Calculated properties

ScZr2NbC4 (space group Cmmm) / HSE06 hybrid DFT / density of states N(E) averaged over approximately E_F ± 0.4 eV: 0.112 states/eV per atom
Nb2MoReSe8 (space group P3m1), -2% biaxial strain in the (0001) plane / rVV10 / density of states N(E) averaged over approximately E_F ± 0.4 eV: 0.599 states/eV per atom / elastic strain energy: 10.11 meV atom⁻¹ / average in-plane stress (σ_xx + σ_yy)/2 (tensile > 0): -3.458 GPa
RuFe₂AlC (space group P4/mmm), collinear up-up-down state / N12 / density of states N(E) averaged over approximately E_F ± 0.4 eV: 0.947 states/eV per atom / spin polarisation in the vicinity of the Fermi level: -10.27 % / maximum local spin moment: 0.900 Bohr magnetons
Ba₂SrY₃Ag₃Al₃ (space group Imm2) / HSE06 hybrid DFT / density of states N(E) averaged over approximately E_F ± 0.4 eV: 0.586 states/eV per atom
Sc₂Hf₃Fe (space group P6₃/mmc) / DFT-LDA / density of states N(E) averaged over approximately E_F ± 0.4 eV: 1.470 states/eV per atom
Ta₄MoSSe₉ (space group R3m), -1.2% biaxial strain parallel to (0001) / r2SCAN+rVV10 / density of states N(E) averaged over approximately E_F ± 0.4 eV: 0.502 states/eV per atom / elastic strain energy: 4.604 meV atom⁻¹ / average in-plane stress (σ_xx + σ_yy)/2 (tensile > 0): -2.849 GPa
TaNiTe5 (space group Cmcm) / r2SCAN meta-GGA (remark: doubtful) / density of states N(E) averaged over approximately E_F ± 0.4 eV: 0.302 states/eV per atom
TaNiPt (space group C2/m), +3% biaxial strain parallel to (001) / DFT (PBEsol) / density of states N(E) averaged over approximately E_F ± 0.4 eV: 0.614 states/eV per atom / elastic strain energy: 33.02 meV atom⁻¹ / average in-plane stress (σ_xx + σ_yy)/2 (tensile > 0): 11.18 GPa
LaPdZn (space group Pnma), uniaxial strain ε = +2% along [001] / r2SCAN+SOC / density of states N(E) averaged over approximately E_F ± 0.4 eV: 0.610 states/eV per atom
SrPdIn (space group Pnma) / r2SCAN meta-GGA / density of states N(E) averaged over approximately E_F ± 0.4 eV: 0.496 states/eV per atom
Mn₂Fe₄CoNi₅ (space group Pmm2), uniaxial ε_[010] = +1%, ε_⊥ = 0 / DFT (PBEsol) / density of states N(E) averaged over approximately E_F ± 0.4 eV: 1.161 states/eV per atom / spin polarisation in the vicinity of the Fermi level: 10.94 % / maximum local spin moment: 2.545 Bohr magnetons / elastic strain energy: 1.241 meV atom⁻¹ / tension-positive uniaxial stress: 3.473 GPa
Fe₂Co₂Pt₅Au₃ (space group Cm) / HISS / density of states N(E) averaged over approximately E_F ± 0.4 eV: 0.244 states/eV per atom / spin polarisation in the vicinity of the Fermi level: -12.37 % / maximum local spin moment: 3.523 Bohr magnetons
VTi2Si3C6 (space group P3m1), at 6 GPa / WC / density of states N(E) averaged over approximately E_F ± 0.4 eV: 0.299 states/eV per atom
LuSe₂ (space group Pmmn), uniaxial strain ε = -1.5% along [100] / DFT (PBEsol) / density of states N(E) averaged over approximately E_F ± 0.4 eV: 0.159 states/eV per atom / tension-positive uniaxial stress: -1.350 GPa
Ta₈Ru₃Zn (space group P4/mmm), external pressure of 8 GPa / r2SCAN meta-GGA / density of states N(E) averaged over approximately E_F ± 0.4 eV: 0.686 states/eV per atom
Ta₃Nb₂CrC₆ (space group P3m1), uniaxial strain ε = -3% along [1-100] / optB86b-vdW / density of states N(E) averaged over approximately E_F ± 0.4 eV: 0.405 states/eV per atom / spin polarisation in the vicinity of the Fermi level: 15.72 % / maximum local spin moment: 1.649 Bohr magnetons
Ti₅Cu₆Al (space group Immm) / DFT (PBEsol) / density of states N(E) averaged over approximately E_F ± 0.4 eV: 0.932 states/eV per atom / spin polarisation in the vicinity of the Fermi level: 7.51 % / maximum local spin moment: 0.745 Bohr magnetons
NbNiGe (space group Pnma) / r2SCAN meta-GGA / density of states N(E) averaged over approximately E_F ± 0.4 eV: 0.584 states/eV per atom
Sn₃TiS₄Se₄ (space group P2/m) / DFT-LDA / density of states N(E) averaged over approximately E_F ± 0.4 eV: 0.206 states/eV per atom
Ag₂SiTe₃ (space group Cm), under +2.25% shear between [100] and [010] / DFT (PBEsol) / density of states N(E) averaged over approximately E_F ± 0.4 eV: 0.395 states/eV per atom / elastic strain energy: 0.035 meV atom⁻¹ / σ_shear: 0.031 GPa
Nb₃VAu₂ (space group P1) / r2SCAN+rVV10 / density of states N(E) averaged over approximately E_F ± 0.4 eV: 0.674 states/eV per atom / ΔE vs. Amm2 order: 9.250 meV atom⁻¹
LaFeIrSi₂ (space group F222), F222 ordering / DFT (PBEsol) / density of states N(E) averaged over approximately E_F ± 0.4 eV: 0.539 states/eV per atom / ΔE vs. I-4m2 order: -6.319 meV atom⁻¹
Ag4Ga4SeSTe6 (space group Pm), on the lattice of In4Ga4SeSTe6 / DFT (PBEsol) / density of states N(E) averaged over approximately E_F ± 0.4 eV: 0.318 states/eV per atom
Np2Se5 (space group P42/nmc) / DFT (PBEsol) / density of states N(E) averaged over approximately E_F ± 0.4 eV: 1.780 states/eV per atom / spin polarisation in the vicinity of the Fermi level: 91.84 %
ScMo2AlIn3 (space group Fmm2) / DFT (PBEsol) / density of states N(E) averaged over approximately E_F ± 0.4 eV: 0.565 states/eV per atom
Gd2Mn2O7 (space group C2/m) / DFT (PBEsol) / density of states N(E) averaged over approximately E_F ± 0.4 eV: 0.300 states/eV per atom / spin polarisation in the vicinity of the Fermi level: 84.11 % / maximum local spin moment: 6.824 Bohr magnetons
Si₉C₇ (space group P3m1) / DFT-LDA (remark: doubtful: the cell's symmetry or starting geometry may have kept it from a lower structure) / density of states N(E) averaged over approximately E_F ± 0.4 eV: 0.204 states/eV per atom
TaMoSSe₃ (space group P-3m1), external pressure of 8 GPa / r2SCAN+D3(BJ) / density of states N(E) averaged over approximately E_F ± 0.4 eV: 0.326 states/eV per atom / Hill shear modulus: 50.91 GPa / Hill Young's modulus E_H: 130.8 GPa / elastic stiffness coefficient c11: 226.9 GPa / elastic stiffness coefficient c12: 78.11 GPa / elastic stiffness coefficient c13: 40.64 GPa
WCo₄NiSi₉ (space group R3m), uniaxial strain ε = -2.4% along [1-100] / r2SCAN meta-GGA / density of states N(E) averaged over approximately E_F ± 0.4 eV: 0.314 states/eV per atom / elastic strain energy: 5.972 meV atom⁻¹ / tension-positive uniaxial stress: -6.062 GPa
ZrHfN₂ (space group P3m1) / WC / density of states N(E) averaged over approximately E_F ± 0.4 eV: 0.302 states/eV per atom
MnP-type iridium monosilicide (space group Pnma) / MN15-L / density of states N(E) averaged over approximately E_F ± 0.4 eV: 0.403 states/eV per atom
Pd₆Au₅In (space group P2/m), at the lattice parameters of Pd₆Au₅Ag / r2SCAN meta-GGA / density of states N(E) averaged over approximately E_F ± 0.4 eV: 0.505 states/eV per atom / Hill shear modulus: 37.34 GPa / Hill Young's modulus E_H: 104.6 GPa / ν_VRH: 0.400 / polycrystalline P-wave velocity: 3.880 km/s / aggregate shear-wave velocity V_S: 1.582 km/s